Calculated properties

According to r2SCAN+rVV10, Al/H co-substituted tetragonal Hf0.5Zr0.5O2 of space group P42/nmc, with Al on 3.12% of cation sites and H on 1.56% of anion sites (stress-free, one quasi-random Zr16Hf15AlO63H cell) (remark: the cell is held, and may deform if free) has a mean BEC of Al of 3.23 e, a mean BEC of Hf of 5.28 e, a mean BEC of Zr of 5.38 e, a mean BEC of O of -2.66 e and a mean BEC of H of -0.96 e.